Calculated properties

formula & symmetry & system & method & result \\
\hline
tetrarooseveltite (BiAsO4) & - & - & HSE06 hybrid DFT & lowest q = 0 optical phonon frequency ν_opt (minus sign if imaginary) 68.59 1/cm \\
intermetallic IrPtSn4 & P4/mmm, No. 123 & - & DFT (PBEsol) & lowest q = 0 optical phonon frequency ν_opt (minus sign if imaginary) 86.40 1/cm \\
Ba4 H1 I1 N2 & R-3m, No. 166 & +1.5% uniaxial strain along [0001] & r2SCAN meta-GGA & lowest q = 0 optical phonon frequency ν_opt (minus sign if imaginary) 23.32 1/cm; average ε∞ 5.628; mean long-wavelength refractive index 2.372 \\
indium gallium nitride (In2Ga5N7) & I-4m2, No. 119 & - & PET-OMAD-S (machine-learned potential) & lowest q = 0 optical phonon frequency ν_opt (minus sign if imaginary) 69.59 1/cm; lattice thermal conductivity (κxx + κyy + κzz)/3 at 300 K 64.79 W/m-K; κL (⊥ c, 300 K) 80.76 W/m-K; average κL at 300 K (isotopically pure) 71.18 W/m-K \\